First-principles data

Within r2SCAN shifted to the HSE06 gap, Ti₂Ca₃O₇ (#60) is found to have a threshold energy for direct absorption of 1 per micrometer of 4.31 eV, a computed absorption edge offset above E_g of 0.18 eV, a threshold energy for direct absorption of 10 per micrometer of 4.71 eV, an α at 589 nm (direct transitions only) of 0.00 per μm and an ideal solar cell efficiency for a 0.5 μm thick absorber with direct absorption only of 0.0 %.
Lu2Pd2Pb (P4/mbm) was studied in r²SCAN, where its resistivity–mean free path product along the worst axis equals 18.3 ×10⁻¹⁶ Ω m².
Within r²SCAN, RhCuS₂ (#160) is found to have an energy above the convex hull of 43 meV atom⁻¹, an atomization energy per atom of 4.27 eV/atom and a calculated density of 5.92 g/cm^3.
Within r²SCAN, Au₂CaSi₂ (#129) is found to have a width of the hyperbolic region of 0.00 eV and a mean ε2 over 800–2500 nm (interband only, no Drude term) of 25.